Bi3O2S3 (I4/mmm)
functional: r2SCAN+rVV10
calculated density: 7.63 g/cm3

SnAu (I4/mmm)
functional: r²SCAN
remark: elastically unstable
calculated density: 11.2 g/cm3
experimental value: SnAu (P63/mmc): density 11.833 g/cm³ (287.8 K, specific gravity of alloy at this composition)

Rb2Cd2Be3F12 (P213)
functional: r²SCAN
calculated density: 3.85 g/cm3

Ag5Mn2F12 (C2/m)
functional: r2SCAN+U
calculated density: 5.29 g/cm3

Rh2SrO4 (I41)
functional: r²SCAN
calculated density: 6.47 g/cm3

CrRbCl3 (P-1)
functional: r2SCAN+U+rVV10
calculated density: 3.12 g/cm3

Zn3AuY2 (Fmmm)
functional: r²SCAN
calculated density: 7.81 g/cm3

(NH4)2Mg3(SO4)3(OH)2·2H2O (Cmc21)
functional: r2SCAN+rVV10
calculated density: 2.37 g/cm3

strontium nitride fluoride (R3m)
functional: r²SCAN
remark: elastically unstable
calculated density: 4.54 g/cm3

TiCuBi2S5 (Cmc21)
functional: r2SCAN+rVV10
calculated density: 6.23 g/cm3

CaMg3Rh (P21/m)
functional: r²SCAN
remark: elastically unstable
calculated density: 3.15 g/cm3

TiScMgS4 (Imma)
functional: r²SCAN
calculated density: 2.80 g/cm3

Pt2BaP2 (P4/nmm)
functional: r²SCAN
calculated density: 9.47 g/cm3

AgCuB2F8 (P-3m1)
functional: r²SCAN
remark: elastically unstable
calculated density: 3.62 g/cm3

TcSbO2F8 (P21/c)
functional: r2SCAN+rVV10
calculated density: 4.01 g/cm3

La6CoNiAg2 (R-3)
functional: r²SCAN
calculated density: 6.52 g/cm3

AuCo4Ta (F-43m)
functional: r²SCAN
calculated density: 13.3 g/cm3

BiCa3Sb (Pmmn)
functional: r2SCAN+rVV10
calculated density: 4.49 g/cm3

Ga2Pd2Ir (Cmmm)
functional: r²SCAN
remark: elastically unstable
calculated density: 12.3 g/cm3

ScMnCuSe3 (P21/m)
functional: r²SCAN
remark: elastically unstable
calculated density: 5.50 g/cm3

La2LiGe4Si2 (Cmmm)
functional: r²SCAN
calculated density: 5.44 g/cm3

Al3Fe2La (Cmcm)
functional: r²SCAN
calculated density: 5.10 g/cm3

Mo2WTe2Se2S2 (P3m1)
functional: r2SCAN+rVV10
calculated density: 7.19 g/cm3

BiSr2F8 (Immm)
functional: r²SCAN
calculated density: 5.81 g/cm3